{"formula": "Sc2FeCuO5", "sg": "P-6m2", "xc": "r2SCAN", "shear modulus [GPa]": 55, "Young's modulus [GPa]": 149}
{"formula": "Sr2MnTc3O9", "sg": "Pnma", "xc": "r2SCAN+U", "shear modulus [GPa]": 83, "Young's modulus [GPa]": 217}